First-principles data

Crystal  Space group  Method  Result
TaV2Se6  C2/m  r2SCAN+rVV10  density 6.33 g/cm³
Cs2SrCeO4  P2/m  r2SCAN meta-GGA  electron density of states mass 18 m_e; effective density of conduction states at 300 K 1.9e+21 per cm³; distance to the next conduction band 0.03 eV; hole mass 1.9 m_e; hole density of states mass 4.7 m_e; effective density of valence states at 300 K 2.6e+20 per cm³